Computed values

Calculations on amorphous Ti54Hf37Zr9 oxide with DFT (r2SCAN) (remark: a learned potential made the glass) yield an ε_s of 24.938.

Calculations on non-crystalline Al22.8Lu19.4O46.8N11 with DFT (r2SCAN) (remark: a learned potential made the glass) yield an ε_s of 11.709.

With DFT (r2SCAN), we obtain for non-crystalline indium zinc tin hafnium oxide (In0.51Zn0.22Sn0.18Hf0.09O1.525) (remark: a learned potential made the glass) an ε_s of 16.721.

Calculations on amorphous Ge42Sb7Te30Se21 with DFT (r2SCAN) (remark: a learned potential made the glass) yield an ε_s of 31.498.